First-principles data

one Al atom on substrate-free monolayer 1H-MoSe2 with one vacant Mo site, where it lands
functional: r2SCAN+rVV10
net atomic charge of Al from Bader analysis: 2.26 e
Hirshfeld-partitioned spin magnetization on Al: 0.07 μ_B
total spin moment of the cell: 3 μ_B
shortest Al-Se distance: 2.55 Å

short-circuited thin-film capacitor of (001)-oriented P4mm KNbO3 contacted by the SrO planes of two SrIrO3(001) electrodes, 17 cation planes thick, ending in NbO2, cubic perovskite SrIrO3 strained to fit the film, abrupt single-domain model, at the interface that the polarization points toward
functional: r2SCAN+rVV10
remark: not checked against measurements
area-normalised count of contacts from film niobium to electrode strontium: 25.4 per nm²
minimum Nb(film)–Sr(electrode) interatomic distance d_min: 3.52 Å
average length of interfacial contacts between Nb atoms of the film and Sr atoms of the electrode: 3.52 Å
area-normalised count of contacts from film potassium to electrode strontium: 6.3 per nm²
minimum K(film)–Sr(electrode) interatomic distance d_min: 4.15 Å
average length of interfacial contacts between K atoms of the film and Sr atoms of the electrode: 4.15 Å